Calculated properties

Task: estimate the rev-vdW-DF2//r2SCAN+rVV10 result for the etch step CCl4(g) → CCl3 (near the surface, with no covalent bond to it) + Cl (on 1 Al), where the CCl3 is held as a cation (CCl4 breaking its C-Cl bond) on clean α-Al2O3(0001) surface (1.37 nm² supercell) (remark: not checked against measurements; the product is barely a minimum).
Answer: reaction energy with the separated reactants as the zero of energy -0.27 eV

Q: What does PBEsol ΔSCF on r2SCAN+rVV10 geometries give for an O atom (in OH; bonded to H, and to Ta of the surface) of reacted acetic acid (split into C2H3O (on Ta) and OH (on Ta)) on distorted form of the adsorbate-free c-TaN(100) surface (coverage 0.65 × 10¹⁴ cm⁻²) (remark: its lab check passed, but had no case like this; the thin slab distorts; the surface is metastable, as it has a lower form; the slab is probably too thin, so it may be 0.4 eV off; other products may be lower)?
A: The O 1s core-electron binding energy (CEBE) from E_F on a scale anchored to one measured line is 531.36 eV.